Crystal & Symmetry & Theory & Result \\
\hline
BaAg2SnGe & P4/nmm & DFT-r2SCAN & plasma frequency ωp 4.85 eV; root-mean-square Fermi velocity 7.13 ×10⁵ m/s; bulk resistivity × electron mean free path 15.4 ×10⁻¹⁶ Ω m²; lowest plasma frequency ωp 3.94 eV; plasma frequency along the direction where it is highest 5.24 eV; ρ × λ (best axis) 13.1 ×10⁻¹⁶ Ω m² \\
NaEuVO4 & Cmcm & DFT-r2SCAN & plasma frequency ωp 0.32 eV; root-mean-square Fermi velocity 0.93 ×10⁵ m/s; bulk resistivity × electron mean free path 640 ×10⁻¹⁶ Ω m²; lowest plasma frequency ωp 0.22 eV; plasma frequency along the direction where it is highest 0.39 eV; ρ × λ (best axis) 513 ×10⁻¹⁶ Ω m² \\
Mn2Co & I4/mmm & DFT-r2SCAN & plasma frequency ωp 1.19 eV; root-mean-square Fermi velocity 2.19 ×10⁵ m/s; bulk resistivity × electron mean free path 94.5 ×10⁻¹⁶ Ω m²; lowest plasma frequency ωp 0.76 eV; plasma frequency along the direction where it is highest 1.35 eV; ρ × λ (best axis) 79.8 ×10⁻¹⁶ Ω m² \\
Pd2NiAl & Fm-3m & DFT-r2SCAN & plasma frequency ωp 4.38 eV; root-mean-square Fermi velocity 4.08 ×10⁵ m/s; bulk resistivity × electron mean free path 11.1 ×10⁻¹⁶ Ω m² \\
Ni3Ga4 & Ia-3d & DFT-r2SCAN & plasma frequency ωp 3.30 eV; root-mean-square Fermi velocity 3.89 ×10⁵ m/s; bulk resistivity × electron mean free path 20.6 ×10⁻¹⁶ Ω m² \\
YNiCu2Zn & Imm2 & DFT-r2SCAN & plasma frequency ωp 5.38 eV; root-mean-square Fermi velocity 5.76 ×10⁵ m/s; bulk resistivity × electron mean free path 10.4 ×10⁻¹⁶ Ω m²; lowest plasma frequency ωp 4.51 eV; plasma frequency along the direction where it is highest 5.80 eV; ρ × λ (best axis) 8.96 ×10⁻¹⁶ Ω m² \\
LaRuIr2Al4 & R-3m & DFT-r2SCAN & plasma frequency ωp 3.74 eV; root-mean-square Fermi velocity 4.72 ×10⁵ m/s; bulk resistivity × electron mean free path 17.7 ×10⁻¹⁶ Ω m²; lowest plasma frequency ωp 2.17 eV; plasma frequency along the direction where it is highest 4.32 eV; ρ × λ (best axis) 13.6 ×10⁻¹⁶ Ω m² \\
NiMnTeS & R3m & r2SCAN+rVV10 & plasma frequency ωp 3.10 eV; root-mean-square Fermi velocity 4.27 ×10⁵ m/s; bulk resistivity × electron mean free path 23.0 ×10⁻¹⁶ Ω m²; lowest plasma frequency ωp 0.61 eV; plasma frequency along the direction where it is highest 3.77 eV; ρ × λ (best axis) 15.6 ×10⁻¹⁶ Ω m² \\
TiPtZn & P-3m1 & DFT-r2SCAN & plasma frequency ωp 2.98 eV; root-mean-square Fermi velocity 4.16 ×10⁵ m/s; bulk resistivity × electron mean free path 24.2 ×10⁻¹⁶ Ω m²; lowest plasma frequency ωp 2.45 eV; plasma frequency along the direction where it is highest 3.21 eV; ρ × λ (best axis) 21.4 ×10⁻¹⁶ Ω m² \\
Ca8SbAs5 & I-4 & r2SCAN+rVV10 & plasma frequency ωp 1.90 eV; root-mean-square Fermi velocity 2.20 ×10⁵ m/s; bulk resistivity × electron mean free path 34.6 ×10⁻¹⁶ Ω m²; lowest plasma frequency ωp 1.87 eV; plasma frequency along the direction where it is highest 1.92 eV; ρ × λ (best axis) 33.8 ×10⁻¹⁶ Ω m² \\
SrMg9Al2 & I4_1/amd & DFT-r2SCAN & plasma frequency ωp 3.30 eV; root-mean-square Fermi velocity 4.33 ×10⁵ m/s; bulk resistivity × electron mean free path 21.3 ×10⁻¹⁶ Ω m²; lowest plasma frequency ωp 3.08 eV; plasma frequency along the direction where it is highest 3.70 eV; ρ × λ (best axis) 18.5 ×10⁻¹⁶ Ω m² \\
NiPt6Au & P4/mmm & DFT-r2SCAN & plasma frequency ωp 4.75 eV; root-mean-square Fermi velocity 3.67 ×10⁵ m/s; bulk resistivity × electron mean free path 8.87 ×10⁻¹⁶ Ω m²; lowest plasma frequency ωp 4.00 eV; plasma frequency along the direction where it is highest 5.08 eV; ρ × λ (best axis) 8.07 ×10⁻¹⁶ Ω m² \\
Mn2PtAu4 & C2/m & DFT-r2SCAN & plasma frequency ωp 6.07 eV; root-mean-square Fermi velocity 8.64 ×10⁵ m/s; bulk resistivity × electron mean free path 12.6 ×10⁻¹⁶ Ω m²; lowest plasma frequency ωp 5.84 eV; plasma frequency along the direction where it is highest 6.41 eV; ρ × λ (best axis) 11.1 ×10⁻¹⁶ Ω m² \\
ordered MnTe0.5Se1.5 & Pm & r2SCAN+rVV10 & plasma frequency ωp 3.00 eV; root-mean-square Fermi velocity 4.78 ×10⁵ m/s; bulk resistivity × electron mean free path 27.6 ×10⁻¹⁶ Ω m²; lowest plasma frequency ωp 2.85 eV; plasma frequency along the direction where it is highest 3.12 eV; ρ × λ (best axis) 25.7 ×10⁻¹⁶ Ω m² \\
LaCu2Zn & R-3m & DFT-r2SCAN & plasma frequency ωp 5.12 eV; root-mean-square Fermi velocity 5.57 ×10⁵ m/s; bulk resistivity × electron mean free path 11.6 ×10⁻¹⁶ Ω m²; lowest plasma frequency ωp 3.24 eV; plasma frequency along the direction where it is highest 5.84 eV; ρ × λ (best axis) 9.24 ×10⁻¹⁶ Ω m² \\
SrMnIn4 & Cmcm & DFT-r2SCAN & plasma frequency ωp 4.35 eV; root-mean-square Fermi velocity 6.85 ×10⁵ m/s; bulk resistivity × electron mean free path 19.8 ×10⁻¹⁶ Ω m²; lowest plasma frequency ωp 3.84 eV; plasma frequency along the direction where it is highest 5.01 eV; ρ × λ (best axis) 15.1 ×10⁻¹⁶ Ω m² \\
ordered BaIn0.5Ga1.5Al2 & P-4m2 & DFT-r2SCAN & plasma frequency ωp 3.51 eV; root-mean-square Fermi velocity 7.39 ×10⁵ m/s; bulk resistivity × electron mean free path 31.9 ×10⁻¹⁶ Ω m²; lowest plasma frequency ωp 1.64 eV; plasma frequency along the direction where it is highest 4.14 eV; ρ × λ (best axis) 23.3 ×10⁻¹⁶ Ω m² \\
La2AgAu3 & Fmmm & DFT-r2SCAN & plasma frequency ωp 4.44 eV; root-mean-square Fermi velocity 5.03 ×10⁵ m/s; bulk resistivity × electron mean free path 13.9 ×10⁻¹⁶ Ω m²; lowest plasma frequency ωp 3.71 eV; plasma frequency along the direction where it is highest 4.86 eV; ρ × λ (best axis) 11.8 ×10⁻¹⁶ Ω m² \\
CrMnRu4Ga2 & P4/mmm & DFT-r2SCAN & plasma frequency ωp 2.55 eV; root-mean-square Fermi velocity 2.05 ×10⁵ m/s; bulk resistivity × electron mean free path 18.4 ×10⁻¹⁶ Ω m²; lowest plasma frequency ωp 2.42 eV; plasma frequency along the direction where it is highest 2.79 eV; ρ × λ (best axis) 16.0 ×10⁻¹⁶ Ω m² \\
ordered Pt3In0.75Ga0.25 & P4/mmm & DFT-r2SCAN & plasma frequency ωp 4.15 eV; root-mean-square Fermi velocity 3.70 ×10⁵ m/s; bulk resistivity × electron mean free path 11.6 ×10⁻¹⁶ Ω m²; lowest plasma frequency ωp 3.57 eV; plasma frequency along the direction where it is highest 4.41 eV; ρ × λ (best axis) 10.4 ×10⁻¹⁶ Ω m² \\
TiCu2 & I4/mmm & DFT-r2SCAN & plasma frequency ωp 2.88 eV; root-mean-square Fermi velocity 3.70 ×10⁵ m/s; bulk resistivity × electron mean free path 22.4 ×10⁻¹⁶ Ω m²; lowest plasma frequency ωp 2.05 eV; plasma frequency along the direction where it is highest 3.21 eV; ρ × λ (best axis) 17.6 ×10⁻¹⁶ Ω m² \\
CoIr6Zn & C2/m & DFT-r2SCAN & plasma frequency ωp 3.05 eV; root-mean-square Fermi velocity 2.74 ×10⁵ m/s; bulk resistivity × electron mean free path 16.1 ×10⁻¹⁶ Ω m²; lowest plasma frequency ωp 2.49 eV; plasma frequency along the direction where it is highest 3.35 eV; ρ × λ (best axis) 13.7 ×10⁻¹⁶ Ω m² \\
Zr4GeTe5 & C2/m & r2SCAN+rVV10 & plasma frequency ωp 2.72 eV; root-mean-square Fermi velocity 4.43 ×10⁵ m/s; bulk resistivity × electron mean free path 31.4 ×10⁻¹⁶ Ω m²; lowest plasma frequency ωp 1.51 eV; plasma frequency along the direction where it is highest 3.31 eV; ρ × λ (best axis) 23.2 ×10⁻¹⁶ Ω m² \\
Y6SnGe2S3 & C2/m & DFT-r2SCAN & plasma frequency ωp 2.27 eV; root-mean-square Fermi velocity 4.65 ×10⁵ m/s; bulk resistivity × electron mean free path 48.4 ×10⁻¹⁶ Ω m²; lowest plasma frequency ωp 1.99 eV; plasma frequency along the direction where it is highest 2.55 eV; ρ × λ (best axis) 41.7 ×10⁻¹⁶ Ω m² \\
Y2PdGa & P4/mmm & DFT-r2SCAN & plasma frequency ωp 3.75 eV; root-mean-square Fermi velocity 4.57 ×10⁵ m/s; bulk resistivity × electron mean free path 17.5 ×10⁻¹⁶ Ω m²; lowest plasma frequency ωp 3.02 eV; plasma frequency along the direction where it is highest 4.07 eV; ρ × λ (best axis) 15.7 ×10⁻¹⁶ Ω m² \\
Sc4SbPSe2 & P2/m & DFT-r2SCAN & plasma frequency ωp 3.77 eV; root-mean-square Fermi velocity 5.02 ×10⁵ m/s; bulk resistivity × electron mean free path 18.3 ×10⁻¹⁶ Ω m²; lowest plasma frequency ωp 3.20 eV; plasma frequency along the direction where it is highest 4.04 eV; ρ × λ (best axis) 15.8 ×10⁻¹⁶ Ω m² \\
Pt2TaGa & P6_3/mmc & DFT-r2SCAN & plasma frequency ωp 2.79 eV; root-mean-square Fermi velocity 2.78 ×10⁵ m/s; bulk resistivity × electron mean free path 22.5 ×10⁻¹⁶ Ω m²; lowest plasma frequency ωp 2.35 eV; plasma frequency along the direction where it is highest 2.99 eV; ρ × λ (best axis) 22.1 ×10⁻¹⁶ Ω m² \\
SrLaPt & Pmmn & r2SCAN+rVV10 & plasma frequency ωp 3.23 eV; root-mean-square Fermi velocity 4.43 ×10⁵ m/s; bulk resistivity × electron mean free path 22.3 ×10⁻¹⁶ Ω m²; lowest plasma frequency ωp 2.62 eV; plasma frequency along the direction where it is highest 3.74 eV; ρ × λ (best axis) 17.7 ×10⁻¹⁶ Ω m² \\
MgTaPd14 & P4/mmm & DFT-r2SCAN & plasma frequency ωp 3.98 eV; root-mean-square Fermi velocity 3.31 ×10⁵ m/s; bulk resistivity × electron mean free path 12.7 ×10⁻¹⁶ Ω m²; lowest plasma frequency ωp 3.66 eV; plasma frequency along the direction where it is highest 4.13 eV; ρ × λ (best axis) 12.1 ×10⁻¹⁶ Ω m² \\
RhCuAuIn & Pmmm & DFT-r2SCAN & plasma frequency ωp 4.73 eV; root-mean-square Fermi velocity 7.91 ×10⁵ m/s; bulk resistivity × electron mean free path 18.5 ×10⁻¹⁶ Ω m²; lowest plasma frequency ωp 3.30 eV; plasma frequency along the direction where it is highest 5.50 eV; ρ × λ (best axis) 14.1 ×10⁻¹⁶ Ω m² \\
TiTaNb14 & Cmmm & DFT-r2SCAN & plasma frequency ωp 6.28 eV; root-mean-square Fermi velocity 4.36 ×10⁵ m/s; bulk resistivity × electron mean free path 6.02 ×10⁻¹⁶ Ω m²; lowest plasma frequency ωp 5.48 eV; plasma frequency along the direction where it is highest 7.30 eV; ρ × λ (best axis) 4.47 ×10⁻¹⁶ Ω m² \\
V12Al3Sb & Pmmm & DFT-r2SCAN & plasma frequency ωp 1.94 eV; root-mean-square Fermi velocity 1.31 ×10⁵ m/s; bulk resistivity × electron mean free path 19.0 ×10⁻¹⁶ Ω m²; lowest plasma frequency ωp 1.80 eV; plasma frequency along the direction where it is highest 2.04 eV; ρ × λ (best axis) 17.7 ×10⁻¹⁶ Ω m² \\